DFT results

delafossite YCuO2 [R-3m] / r2SCAN / shear modulus μ 37 GPa / tensile modulus 101 GPa
Ge5Te6 [C2/m] / r2SCAN+D4 / shear modulus μ 17 GPa / tensile modulus 46 GPa
Sr2AlSi3 [Imm2] / r2SCAN / shear modulus μ 40 GPa / tensile modulus 96 GPa
tetragonal YNi2Ge2 [I4/mmm] / r2SCAN+rVV10 / shear modulus μ 57 GPa / tensile modulus 150 GPa
hexagonal barium zirconium trisilicate [P-6c2] / r2SCAN / shear modulus μ 51 GPa / tensile modulus 133 GPa
Sc7NCl12 [R-3] / r2SCAN / shear modulus μ 26 GPa / tensile modulus 61 GPa
VRh2 [Cmcm] / r2SCAN / shear modulus μ 108 GPa / tensile modulus 283 GPa
hexagonal TbNb6Sn6 [P6/mmm] / r2SCAN / shear modulus μ 82 GPa / tensile modulus 201 GPa
Hg3ZrS2Cl6 [P21/c] / r2SCAN+rVV10 / shear modulus μ 12 GPa / tensile modulus 31 GPa
monoclinic Cs3Tl7Bi4 [C2/m] / r2SCAN+rVV10 / shear modulus μ 10 GPa / tensile modulus 27 GPa
tetragonal cadmium oxyorthosilicate [P4/nmm] / r2SCAN / shear modulus μ 45 GPa / tensile modulus 121 GPa
Ni12Pt3Al [P4/mmm] / r2SCAN / shear modulus μ 93 GPa / tensile modulus 243 GPa
Gd6WO12 [R-3] / r2SCAN / shear modulus μ 68 GPa / tensile modulus 178 GPa
tetragonal CsBa2Cr2F11 [I4/mmm] / r2SCAN+U / shear modulus μ 17 GPa / tensile modulus 45 GPa
Li3Co3Ge6O16 [P21] / r2SCAN+U / shear modulus μ 71 GPa / tensile modulus 184 GPa
SiTeS [P21/c] / r2SCAN+D4 / shear modulus μ 6 GPa / tensile modulus 16 GPa